sphalerite-type CdTe, H substituting for Te (HTe) / DFT-HSE06 / nearest-neighbour H–Cd distance, charge state +1 1.97 angstrom / H off-site displacement, q = +1 1.01 angstrom / nearest-neighbour H–Cd distance, charge state -1 1.89 angstrom / H off-site displacement, q = -1 1.48 angstrom